Computed values

Compound	Space group	Theory	Remark	Highest optical phonon frequency at Γ [cm^-1]
InGa2P2Sb	Cm	PET-OMAD-S (machine-learned potential)	without LO-TO splitting	353
iron aluminum silicide (Fe2AlSi)	P4/mmm	MACE-MPA-0 (machine-learned potential)	without LO-TO splitting	326
ordered NiSe0.5S1.5	P-3m1	rVV10	without LO-TO splitting	333
AuCu3Sn2Bi2	P3m1	PET-OMat-S (machine-learned potential)	without LO-TO splitting	212
PbCuF4	C2/m	DFT-PBEsol	without LO-TO splitting	450
scandium palladium phosphide (ScPdP)	P-62m	PET-OMAD-S (machine-learned potential)	without LO-TO splitting	337
In5PAs4	I4/mmm	DFT-PBEsol	without LO-TO splitting	229
CdAlSbS	R3m	PET-OMat-S (machine-learned potential)	without LO-TO splitting	395
vanadium hafnium tantalum oxide (VHfTaO6)	P42nm	DFT-PBEsol	without LO-TO splitting	790
Ca2AgIn	Pmma	DFT-PBEsol	without LO-TO splitting	200
La5Pt2	C2/c	PET-OMAD-S (machine-learned potential)	without LO-TO splitting	136
Cd5SSe2Te2	Cm	DFT-PBEsol	without LO-TO splitting	262
BaNiSi	P4/nmm	MACE-MPA-0 (machine-learned potential)	without LO-TO splitting	292
intermetallic MoRu2Al	P4/mmm	PET-OMat-S (machine-learned potential)	without LO-TO splitting	349
vanadium niobium tantalum oxide (VNb2TaO8)	Imm2	DFT-PBEsol	not the ground state; doubtful; without LO-TO splitting	699
intermetallic CoPd2Ni	R3m	PET-OMat-S (machine-learned potential)	without LO-TO splitting	270
intermetallic Ca2Ag3In2	C2/m	PET-OMAD-S (machine-learned potential)	without LO-TO splitting	180
Hg2ZnSeTe2	Cm	DFT-PBEsol	without LO-TO splitting	207
BaCuGe3	I4mm	PET-OMat-S (machine-learned potential)	without LO-TO splitting	194
intermetallic ScPtCu	I4mm	DFT-PBEsol	without LO-TO splitting	261
Mn2CrGeN	I4/mcm	MACE-MPA-0 (machine-learned potential)	doubtful; without LO-TO splitting	466
BaGdO3	R-3c	DFT-r2SCAN	without LO-TO splitting	574
intermetallic NbW4	C2/m	DFT-PBEsol	without LO-TO splitting	250
intermetallic Co2Pd2Ni3	R3m	MACE-MPA-0 (machine-learned potential)	without LO-TO splitting	254